Calculated properties

| crystal | method | remark | result |
|---|---|---|---|
| Ti₃SiC₂/InGaAs₂(110) stack | r2SCAN with HSE06 band edges | this method failed a lab check: a barrier's change between two contacts on one III–V crystal; this method failed a lab check: a barrier's change between two nitrides or other such compounds on Si or Ge | n-SBH -0.240 eV; p-SBH 0.759 eV |
| CdCN₂(01-12)/GeSb₂Te₄(0001) stack | r2SCAN+rVV10 with HSE06 band edges | - | valence band offset of CdCN₂ with respect to GeSb₂Te₄ -0.750 eV; conduction band offset of CdCN₂ with respect to GeSb₂Te₄ 2.62 eV |